## AgPdRhHf (Pmmm, #47)
SOGGA results
reflectance at 589 nm: 59.29 %
refractive index at a wavelength of 589 nm: 5.781
imaginary refractive index (589 nm): 3.289
refractive index at a wavelength of 193 nm: 1.242
imaginary refractive index (193 nm): 2.046